Q: What does HSE give for Hf2WC2N (Imm2)?
A: The calculated band gap is 0.0 eV.

Q: What does MACE-MPA-0 (machine-learned potential) give for HfVO4 (I4_1md, no. 109) (+0.5% [100] uniaxial strain)?
A: The V/N is 12 Å^3/atom.

Q: What does PET-OMat-S+D3(BJ) (machine-learned potential) give for CdZnSeTe (R3m, no. 160)?
A: The frequency of the lowest Γ-point optical mode (negative values denote imaginary frequencies) is 31.31 1/cm.

Q: What does PET-OMat-S (machine-learned potential) give for K3Ag2AuAs2 (P21/m)?
A: The V/N is 29 Å^3/atom.

Task: estimate the GGA-PBEsol result for Co3Ni7 (Amm2, no. 38) (-1% [100] uniaxial strain).
Answer: calculated band gap 0.0 eV

Task: estimate the GGA-PBEsol result for PbZrO3 (Amm2, no. 38).
Answer: average electron effective mass 0.34 mₑ

Task: estimate the HSE result for Ga5Al2Sb7 (I-4m2, no. 119) (-2.4% [001] uniaxial strain).
Answer: V/N 29 Å^3/atom

Q: What does GGA-PBEsol give for SnTiMoS6 (P3m1, no. 156)?
A: The calculated band gap is 0.0 eV.

Q: What does HSE give for Ag4Cd2SiGeS8 (Pm) (-2% biaxial strain in the (001) plane)?
A: The calculated band gap is 2.1 eV.

Q: What does GFN1-xTB (tight binding) give for WZrS4 (Cmm2, no. 35) (remark: doubtful: it relaxed to a cell whose proportions differ from the given one's by over 8%)?
A: The frequency of the lowest Γ-point optical mode (negative values denote imaginary frequencies) is 92.12 1/cm.

Q: What does LDA give for IrRh2Fe3Pt2 (Fmmm, no. 69)?
A: The density of states within about 0.2 eV of the Fermi energy is 0.925 states/eV per atom, the spin polarisation in the vicinity of the Fermi level is 6.40 % and the largest on-site spin moment is 2.908 μB.

Task: estimate the GGA-PBEsol result for AlInTeS5 (P1, no. 1).
Answer: crystal density 3.537 g/cm^3, mean nearest-neighbour (NN) spacing 2.329 Å, lattice parameter a 6.378 Å, unit cell dimension b 6.442 Å, unit cell dimension c 6.474 Å and average of the 4 shortest interatomic distances from the Al site 2.310 Å

Q: What does r²SCAN give for Z-phase TaCrN?
A: The formation energy is -0.8 eV per atom.

Q: What does r²SCAN give for Ni4Pd3In3 (P2/m) (on the lattice of Ni4Cu3In3)?
A: The calculated band gap is 0.0 eV.

Q: What does mBEEF give for Zr2ReTe6 (C2/m, no. 12) (remark: doubtful)?
A: The spin polarisation in the vicinity of the Fermi level is -32.58 % and the largest on-site spin moment is 1.081 μB.

Task: estimate the r²SCAN result for NbW2Mo3Co7 (R3m, no. 160) (-1.2% (0001) biaxial strain).
Answer: density of states within about 0.4 eV of the Fermi energy 1.073 states/eV per atom, spin polarisation in the vicinity of the Fermi level -23.00 %, largest on-site spin moment 1.767 μB, ΔE vs. the undeformed cell 5.696 meV atom⁻¹ and average in-plane stress (tensile positive) -5.744 GPa